Task: estimate the HSE06+rVV10 on r2SCAN+rVV10 geometries result for one Cu atom on free-standing pristine monolayer h-BN (remark: the same calculation in r2SCAN+rVV10 missed its lab check).
Answer: binding energy at the most stable site, relative to the free atom (positive = bound) 0.26 eV and saddle-point energy for permeation relative to the free atom 6.70 eV

Q: What does scalar-relativistic Hartree-Fock give for a single gas-phase pair of neutral Ni and Ga atoms (lowest-energy state found, zero impact parameter, as a function of c.m. collision energy) (remark: not checked against measurements)?
A: The minimum approach distance at an energy of 3 eV is 1.872 Å, the minimum approach distance at an energy of 10 eV is 1.531 Å, the minimum approach distance at an energy of 30 eV is 1.263 Å, the minimum approach distance at an energy of 100 eV is 0.997 Å, the minimum approach distance at an energy of 300 eV is 0.773 Å and the minimum approach distance at an energy of 1000 eV is 0.546 Å.